DFT results

SevenNet-l3i5 (machine-learned potential) predicts that Ti2RuMo in P4/mmm (remark: without LO-TO splitting) has a maximum zone-center phonon frequency (no LO-TO splitting) of 260 1/cm.